Cu(111) (bare) versus SiOCH, represented by methylated amorphous SiO2 with 2.8 Si–CH3 and 1.4 OH per nm², initial uptake of bis(ethylcyclopentadienyl)ruthenium after the inhibitor (dimethylamino)trimethylsilane (100 Pa; a full layer wherever it stays), precursor at 10 Pa
functional: transition-state theory on r2SCAN+rVV10 (no better than guessing on published processes)
remark: this method missed its lab check on sticking probabilities; first steps on ideal surfaces, not a film's selectivity; one patch of a glass that a learned potential made; the limits are for a further step that takes 1 s or no time; the slab may have a lower form; this approach missed its lab check on selectivity; uptake on Cu(111) may be too high
lower bound on log10(r_uptake on Cu(111) / r_uptake on SiOCH) at 150 °C: 26.5
upper end of the range of log10(rate on Cu(111) / rate on SiOCH) for uptake at 150 °C: 28.9